Simulation summary

Crystal, Space group, Case, Functional, Remark, Result
reaction Al(CH3)(Cp)* → Al(Cp)* + CH3* on Al/Cu-terminated θ-CuAl2(101), -, -, optB88-vdW//rev-vdW-DF2, this method puts whole depositions too far uphill, ΔrE for separately adsorbed species -0.04 eV
"Ba-substituted Pbca Hf₀.₅Zr₀.₅O₂ (antipolar orthorhombic), Ba/(all cations) = 6.25%, compensating O vacancy site fraction = 3.12%", -, "clamped to the polar phase's (111) plane at +2% biaxial strain, in its own lowest orientation, one quasi-random Hf15Zr15Ba2O62 cell", r²SCAN+rVV10, not checked against measurements, shortest lattice parameter of the pseudocubic cell 5.055 Å; middle pseudocubic lattice parameter 5.172 Å; largest of the three pseudocubic cell lengths 5.334 Å
a-InZnO (In:Zn = 1:2), -, "O atom (bonded to 1 In and 3 Zn; 2.68 Å from the defect) at an O vacancy (charge +2; the missing O was bonded to 4 Zn; nearest metals Zn at 2.0 Å, Zn at 2.4 Å, Zn at 2.8 Å, Zn at 2.8 Å and Zn at 3.1 Å)", LAK on r²SCAN geometries, such values missed their lab check; a learned potential made the glass; includes a lasting rearrangement of the glass, ¹⁷O NMR quadrupolar coupling parameter C_Q 1.84 MHz
"MgZnO₂ (Pmc21) with Ga replacing 12.5% of the Zn atoms, i.e. 2.6×10²¹ Ga atoms per cm³", -, "ordered alloy, periodic array of neutral dopants, at the undoped r2SCAN lattice, no spin-orbit coupling", TASK on r²SCAN geometries, not checked against measurements, host-core-aligned shift of the valence band maximum (VBM) with doping -0.109 eV; VBM spectral weight 87 %; gallium character of the valence band edge 0.1 %; dopant-induced CB edge shift (host-core reference) -0.329 eV; remaining spectral weight at the bottom of the conduction band 98 %; atom-projected weight of Ga at the conduction band edge EC 7.9 %
BP (F-43m) with a substitutional beryllium concentration of 1.3×10²¹ cm⁻³ (3.12% of the boron sublattice), -, "periodic array of neutral dopants, at the undoped r2SCAN lattice, no spin-orbit coupling", r2SCAN, not checked against measurements, "depth of the Fermi level below the VBM (pristine host, same hole density, compensating jellium) 0.357 eV"
amorphous In-Ga-Zn oxide (In:Ga:Zn = 3:1:2), -, "In atom (with a share of the trapped electrons; neighbours O at 2.09, 2.14 and 2.19 Å; nearest metal Ga at 3.04 Å; 4.76 Å from the defect) at an O vacancy holding one H (charge -1; as H on metal; the missing O was bonded to 1 In and 2 Zn; nearest metals Zn at 1.8 Å, Zn at 2.0 Å, In at 2.1 Å, In at 3.3 Å and Ga at 3.4 Å)", HSE06 ΔSCF on r²SCAN geometries, "not checked against measurements; a learned potential made the glass; it may ionize in a larger cell; metals trap two of the electrons, and in HSE06 such forms are almost never as stable as charge +1; without the cell's charged background, about 0.2 eV higher per unit of positive charge", ΔBE(In 3d) relative to the In mean in the defect-free film -0.91 eV
monoclinic HfO2, P21/c, "In on Hf's site next to interstitial H, charge -1, spin 1/2, about C1 symmetry", PBEsol on HSE06 geometries, this charge is never the stable one, combined contribution of all hydrogen atoms to the net spin magnetisation 0.01 electrons; combined contribution of all hafnium atoms to the net spin magnetisation 0.62 electrons; combined contribution of all indium atoms to the net spin magnetisation 0.00 electrons; combined contribution of all oxygen atoms to the net spin magnetisation 0.36 electrons
the intermediate in the aqueous cleavage of the Ti-O bond of Ti(OH)3-OTi(OH)3 (a cluster model of TiO2) by HF with H3O⁺, -, "3 further explicit waters, etchant at 1 mol/L, its parts already together, a path on which the metal first binds the new group; at this point: with the bond whole and a new group other than water on the metal", ωB97M-V/SMD//B3LYP-D4, -, Wiberg bond order between the central Ti and the leaving O 1.33; IAO-derived charge of the titanium center 1.50 e; IAO-derived partial atomic charge on the O being displaced -0.68 e; WBI of the newly formed Ti–F bond 0.73
ferroelectric Pca2_1 HfO₂(001) film sandwiched between V(110) electrodes under short-circuit conditions, -, "8 cation planes thick, bcc V strained to fit the film, abrupt single-domain model, polarization counted from cubic fluorite", RPBE on r²SCAN+rVV10 geometries, the same calculation in r2SCAN+rVV10 missed its lab check; includes any change in the interface's bonding, Φn(P away from electrode) − Φn(P toward electrode) 0.25 eV
monolayer MoS₂ with F substituting for S at 2.9 per nm², -, "recoil ejection of MoF from the surface, kick along the outward normal to the group MoF as a whole with ligands that it shared with its neighbours, which has 5 Mo-S and 1 F-Mo bonds to the surface and whose Mo lies 1.53 Å below the highest atom, 1.40 nm² cell at 0 K", HSE06 on r²SCAN geometries, not checked against measurements, frozen-geometry removal energy E_rem of neutral MoF 10.78 eV
wurtzite ZnO, #186, "Na_{Zn}-Va_{O}, charge 0, spin 1/2, about Cs symmetry, nucleus: Na with 3 O at 2.16 to 2.18 Å, part of the defect, 3.27 Å from the atom with the most spin", PBEsol on HSE06 geometries, this charge is never the stable one, ²³Na NQCC 5.28 MHz; site spin magnetisation (Voronoi-cell integration) 0.072 electrons
Si–N bond cleavage in the silicon oxynitride cluster model Si(OSiH₃)(NH₂)₂-NHSiH₃ by H₂PO₄⁻ in aqueous solution, -, "3 further explicit waters, etchant at 1 mol/L, associative path", ωB97M-V/SMD//B3LYP-D4, this method missed its lab check; ωB97M-V's Si-N barriers are far below those from measured etch rates, ΔG‡ component at 25 °C from the electronic energy in vacuum -52.6 kJ/mol; implicit-solvent correction to the activation free energy at 25 °C 18.2 kJ/mol; zero-point correction to the Gibbs free energy barrier at 25 °C 11.8 kJ/mol; thermal enthalpy contribution to the Gibbs free energy of activation at 25 °C -0.8 kJ/mol; entropic barrier −TΔS‡ at 25 °C 56.3 kJ/mol
gaseous Cu(acac)(NMe3), -, name: (acetylacetonato)(trimethylamine)copper, G0W0@ωB97X-D3(BJ)//ωB97X-D3(BJ), not checked against measurements, "binding energy of occupied level 7 counted down from the HOMO, degenerate levels counted once 10.1 eV; binding energy of occupied level 8 counted down from the HOMO, degenerate levels counted once 11.2 eV; binding energy of occupied level 9 counted down from the HOMO, degenerate levels counted once 11.6 eV; binding energy of occupied level 10 counted down from the HOMO, degenerate levels counted once 12.3 eV; binding energy of occupied level 11 counted down from the HOMO, degenerate levels counted once 13.0 eV; binding energy of occupied level 12 counted down from the HOMO, degenerate levels counted once 13.1 eV"
(0001) surface of β-Si₃N₄ bearing 6.0 NH₂ and 6.0 NH per square nanometer, -, "band of the N-H stretch of hydrogen-bonded NH bonded to two Si (the higher in wavenumber of 2 such; one mode per cell) at the reacting site after the step N-H* + SiCl4 → N-SiCl3* + HCl, 1.5 nm² cell", PBEsol, the product may have lower forms, mean bond distance of the stretching bonds 1.048 Å
Mo₃Si, #223, "Nb dissolved, rich limits set by the pure elements or spontaneous vacancies, ignoring other compounds", optB86b-vdW on r²SCAN geometries, the same calculation in r2SCAN missed its lab check, "activation energy for Mo-vacancy-mediated diffusion at equilibrium under Mo-rich conditions, referenced to the most stable site 5.23 eV; activation energy for Mo-vacancy-mediated diffusion at equilibrium under Si-rich conditions, referenced to the most stable site 4.82 eV"
2×1 reconstruction of clean Si₀.₅Ge₀.₅(001), -, "band of the scissor of SiH2 bonded to two Si (mixed with the antisymmetric deformation of SiH3 bonded to Si; one mode per cell) at the reacting site after the step Si2H6(g) → Si2H5* + H* (at the two atoms of one dimer (bare Si and bare Si)), 2.5 nm² cell", r²SCAN+rVV10, not checked against measurements; the product may have lower forms, IR intensity per cell from the dynamic dipole normal to the surface 5.2 km/mol